Calculated properties

1. monoclinic LiVO4H2 in P2_1: r2SCAN+rVV10 bulk modulus 35 GPa
2. trigonal Ni3ReTe8 (nickel rhenium telluride) in P-3m1: r2SCAN bulk modulus 39 GPa
3. triclinic Cu2W2O7 (copper tungsten oxide) in P-1: r2SCAN bulk modulus 55 GPa
4. rhombohedral Ru4Ba7O15Cl2 in R-3m: r2SCAN bulk modulus 69 GPa
5. cubic Sc3Te3Se in I4_132: r2SCAN+rVV10 bulk modulus 53 GPa
6. brunogeierite (iron(II) orthogermanate): r2SCAN+U bulk modulus 186 GPa; vs expt.: bulk modulus = 196 GPa
7. cubic ThVN3 (thorium vanadium nitride) in Pm-3m: r2SCAN bulk modulus 267 GPa
8. rhombohedral MnHf3Se7 (manganese hafnium selenide) in R-3: r2SCAN+rVV10 bulk modulus 44 GPa